Computed values

Crystal	Space group	System	Functional	Result
NbF4	I4/mmm	uniaxially strained by -2% along [100]	rVV10	volume per atom 13 Å³ per atom
CsCaIrH6	F-43m	-	DD-r²SCANH	calculated band gap 5.4 eV